Computed values

gaseous Li(OEt)
functional: PBE0-D3(BJ)
dipole moment of the molecule, μ: 5.37 D
HOMO energy level: -5.70 eV
calculated E_LUMO − E_HOMO: 4.68 eV
ZPE correction to the electronic energy: 183.5 kJ mol⁻¹
standard molar entropy at 298 K: 293 J/(mol K)
wavenumber of the strongest IR-active mode in the harmonic approximation: 1286 cm^-1

surface-hydroxylated m-HfO₂(-111) (2.3 OH_t and 2.3 OH_br per nm²), surface Hf atom (bonded to 6 O, and to O of the adsorbate; 1.6 Å below the adsorbate-free surface's top heavy atom) beside the adsorbed product of the step O-Hf(C5H5)(NMe2)2* + H2O → O-Hf(C5H5)(NMe2)(OH)* + HNMe2 (earlier: HfCp(NMe2)3 binds at O-H and loses NMe2 as HNMe2), coverage 0.76 per nm²
functional: r²SCAN ΔSCF on r²SCAN+rVV10 geometries
remark: its lab check passed, but had no case like this; the product may have lower forms; less sure for a transition metal in a compound
Hf 4f7/2 chemical shift referenced to the substrate's own Hf 4f7/2 line: 0.17 eV
initial-state term of ΔEB(Hf 4f7/2) relative to the substrate line: 0.04 eV
Hf 4f7/2 XPS shift due to final-state effects, measured from the substrate's own peak: 0.13 eV

a-InGaZnO (In:Ga:Zn = 2:1:1), O atom (bonded to 1 In, 1 Ga and 1 Zn; 2.93 Å from the defect) at an O vacancy holding two H (charge +2; as one H on metal and a hydroxyl; the missing O was bonded to 4 In; nearest metals In at 2.0 Å, In at 2.3 Å, In at 2.4 Å, In at 2.7 Å and In at 3.6 Å)
functional: r2SCAN
remark: such values missed their lab check; a learned potential made the glass
¹⁷O quadrupolar coupling constant C_Q: 2.29 MHz
asymmetry parameter of the nuclear quadrupole interaction: 0.62

a-GaZnO (Ga:Zn = 2:1), O atom (bonded to 3 Ga; 2.53 Å from the defect) at interstitial H (charge -1; as H on metal; nearest metals Ga at 1.7 Å, Ga at 1.8 Å, Ga at 3.2 Å, Ga at 3.3 Å and Ga at 3.6 Å)
functional: HSE06 on r²SCAN geometries
remark: such values missed their lab check; a learned potential made the glass; usually not the lowest form at this charge; includes a lasting rearrangement of the glass
¹⁷O quadrupolar coupling constant C_Q: 6.23 MHz

vacuum-separated ZrO₂ (111) slab containing 6 cation planes and constructed from the non-centrosymmetric orthorhombic structure (space group Pca2_1), polar axis c, 1×2 cell, with 2 × (OH⁻ added on the positive face and H⁺ added on the negative face) per 92 Å² cell
functional: r²SCAN+rVV10
remark: not checked against measurements
surface stress f along the 7.17 Å cell axis (f > 0 for tension): 4.54 N/m
surface stress τ transverse to the 7.17 Å unit-cell edge (τ > 0 tensile): 3.16 N/m
magnitude of the surface stress fxy (x along the 7.17 Å cell edge): 0.35 N/m

oxygen vacancy in low-density amorphous InGaZnO₄ (5.53 g/cm³), 168-atom sample no. 2
functional: DD-PBE0 + transition-state theory with r²SCAN prefactors
remark: a learned potential made the glass; not checked against measurements
base-10 logarithm of the defect diffusivity in cm²/s at 100 °C in the +2 charge state: -22.9
base-10 logarithm of the defect diffusivity in cm²/s at 200 °C in the +2 charge state: -18.2
base-10 logarithm of the defect diffusivity in cm²/s at 300 °C in the +2 charge state: -15.3
base-10 logarithm of the defect diffusivity in cm²/s at 400 °C in the +2 charge state: -13.3

gas-phase dissociation CrCp → Cr + Cp
functional: PBE0-D3(BJ)//ωB97X-D3(BJ)
remark: not checked against measurements
BDE at 0 K: 2.27 eV

beta-Si₃N₄, Ag_Si center, net spin 1 μB at charge -2 and 0 μB at charge -3
functional: r2SCAN
remark: such values missed their lab check
spectral width of the emission at T = 0 K (e⁻ capture, initial q = -2): 0.44 eV
FWHM at 0 K of the luminescence from hole capture by a centre of charge -3: 0.46 eV

Hf₅Sn₃ (space group P6₃/mcm), r2SCAN structure
functional: r²SCAN + spin-orbit coupling
ballistic conductance per unit area across the (0001) plane: 0.344 ×10¹⁵ S/m²
ballistic conductance per unit area across the (10-10) plane: 0.213 ×10¹⁵ S/m²
ballistic conductance per unit area across the (11-20) plane: 0.211 ×10¹⁵ S/m²
ballistic conductance per unit area across the (10-11) plane: 0.309 ×10¹⁵ S/m²

gas-phase reaction Hf(CH3)2Cp2 + cyclo[OSiH2OSiH2] → Hf(OSiH2OSiH2(cyclo[CHCHCHCHCH]))(CH3)2Cp, second reactant: a molecular model of a siloxane ring of two Si; surface modeled: silica
functional: PBE0-D3(BJ)//ωB97X-D3(BJ)
remark: not checked against measurements
298 K reaction enthalpy: -69.3 kJ mol⁻¹

m-HfO₂ (-111) slab in vacuum (P21/c, 6 cation layers), bare, doped with 1 Nb for Hf and 1 N for O per 44 Å² cell, dopants in the outermost cation layer
functional: r²SCAN+rVV10
remark: not checked against measurements
solution energy (taking up monoclinic NbON and giving off monoclinic HfO2): 0.072 eV per Nb
change in vacuum-level offset upon doping (face nearer the dopants minus far face): -0.22 eV

bimolecular gas-phase exchange NbF₅ + SiH₂Cl₂ → NbClF₄ + SiH₂ClF
functional: CCSD(T)//ωB97X-D3(BJ)
remark: not checked against measurements; its basis overbinds saddles with such heavy atoms, so the barrier is probably too low
singlet TS enthalpy relative to isolated reactants (T = 298 K): 39.0 kJ mol⁻¹